DFT results

MAB phase manganese aluminum boride, V_Mn⁰, in the manganese-rich limit | DFT (r2SCAN) | unrelaxed E_form 2.10 eV | variation of the total magnetic moment 3 μ_B
Sr9Cu2Zn4O14 [C2/m], self-trapped hole | DFT (r2SCAN) | self-trapping energy 0.60 eV | level energy relative to the VBM (E − E_VBM) 1.33 eV | strain energy of the distorted lattice 0.73 eV | barrier height for site-to-site hopping 0.12 eV
Sc₄BS₃(201) slab [Cmmm, No. 65], terminated by Sc over Sc₂BS₃ | DFT (r2SCAN) | direction-averaged surface stress (tensile positive) 1.7 N/m
BeCdGe₂P₄ [I4̄, No. 82], Be_Ge, Wyckoff site 2b, x = 0, y = 0, z = 0.5 | r2SCAN with HSE06 band edges (remark: further charges may be stable) | unpaired electron count at charge -1 1 | unpaired electron count at charge -2 0.00
Ag2CO3 [P21/m], Ag vacancy | r2SCAN with HSE06 band edges | E(-1/0) - E_VBM 0.11 eV | E_CBM - E(-1/0) 1.77 eV
Gd₄Zr₃O₁₂(111) slab [P1̄, No. 2], terminated by O over O and O | DFT (r2SCAN) | Δz of surface O (positive away from the slab center) -0.48 Å
RhGeTe [Pbca, No. 61], N_Te, growth conditions giving the lowest defect formation energy | r2SCAN with HSE06 band edges | formation energy at the VBM for charge state +1 5.02 eV | formation energy at the VBM for charge state 0 4.98 eV | formation energy at the VBM for charge state -1 5.25 eV
HoBi2O4Br [P4/mmm], (102) surface, ending in O over O and Bi | DFT (r2SCAN) (remark: 4f levels left out) | direction-averaged surface stress (tensile positive) 1.0 N/m
YCu7O12 [Im-3], (100) surface, ending in 2 O over 2 O and 4 Cu, from the bulk band edges | DFT (r2SCAN) | electron affinity (EA) 6.5 eV
CsGaTe₂(111̄) slab [C2/c, No. 15], terminated by Cs over Te and Cs₂Te₂ | r2SCAN+rVV10 | surface energy γ 0.4 J m-2
La₂YRhO₆ [P2₁/c, No. 14], Oᵢ, growth conditions giving the lowest defect formation energy | r2SCAN with HSE06 band edges (remark: further charges may be stable) | ΔHf (EF = E_VBM + Eg/2) 1.31 eV
YbOs₂Si₂(001) slab [I4/mmm, No. 139], terminated by half a layer of Yb over Si | DFT (r2SCAN) | surface energy γ 1.5 J m-2
rhombohedral LaAlO3 [R-3c], Mg on Al's site next to a vacancy of Al | hybrid DFT (HSE06) (remark: the host may rearrange around Mg_Al–v_Al(0)) | association energy (isolated defects minus complex) for neutral defects 1.56 eV
TiMo₅Si₂(001) slab [P4̄m2, No. 115], terminated by half a layer of Ti over Mo₂Si | DFT (r2SCAN) | direction-averaged surface stress (tensile positive) 2.8 N/m
MgCdSi₂P₄ [I4̄, No. 82], As_Si, 2d site at (0, 0.5, 0.75), at the chemical potential limit giving the lowest defect formation energy | r2SCAN with HSE06 band edges | formation energy at the VBM for charge state +1 0.04 eV | formation energy at the VBM for charge state 0 1.65 eV | formation energy at the VBM for charge state -1 3.64 eV
RbTmZnBr₆ [P312, No. 149] | r2SCAN+rVV10 (remark: 4f levels left out) | computed minimum direct band gap 3.96 eV
YPSe₃S [P1̄, No. 2], Yᵢ | r2SCAN+rVV10 with HSE06 band edges (remark: further charges may be stable) | ZPL of the conduction-band-to-defect transition (initial charge state +3) 1.49 eV | dFC (electron capture, initial charge state +3) 0.28 eV | avg. phonon energy (e⁻ capture at q = +3) 18 meV | S (Huang–Rhys, lower bound) for e⁻ capture at q = +3 15.3 | classical barrier for nonradiative electron capture in the +3 charge state 1.28 eV | emission peak energy for radiative electron capture in charge state +3 1.20 eV
Pd₃CuAl₄(112̄0) slab [R3, No. 146], terminated by Al over PdAl and, on the other side, terminated by Al over CuAl | DFT (r2SCAN) | surface energy γ̄ (mean of top and bottom surfaces) 1.78 J m-2 | azimuthally averaged mean surface stress (tensile > 0) 1.7 N/m
ScAs₃S₆(101̄) slab [P2₁/m, No. 11], terminated by As over S and S, from the bulk band edges | hybrid DFT (HSE06) | ionization potential 5.4 eV
hexagonal yttrium oxide sulfide(0001) slab, terminated by O over Y, from the bulk band edges | DFT (r2SCAN) | ionization potential 5.5 eV
antimony [Cmce, No. 64] | r2SCAN+rVV10 | E_form 0.0 eV atom⁻¹; vs experiment: Sb (amorphous, IV explosive): formation enthalpy = 2.54 kcal/mol (298 K)
Ba2YRu0.25Ir0.75O6 [Fm-3m], random alloy | DFT (r2SCAN) | mean absolute spin magnetic moment within Ir atomic spheres 0.79 μ_B | mean absolute spin magnetic moment within Ru atomic spheres 1.55 μ_B | mean absolute spin magnetic moment within O atomic spheres 0.10 μ_B
P₂N₆H₁₀S [P2₁/c, No. 14], V_S | hybrid DFT (HSE06) | E(+1/+2) - E_VBM 1.04 eV | E_CBM - E(+1/+2) 4.61 eV | E(0/+1) - E_VBM 1.25 eV | E_CBM - E(0/+1) 4.40 eV | E(-1/0) - E_VBM 5.50 eV | E_CBM - E(-1/0) 0.15 eV
MgMoN2 [P63/mmc] | DFT (r2SCAN) | first-neighbor distance r(Mo–N) 2.12 Å | first-neighbor distance r(Mg–N) 2.15 Å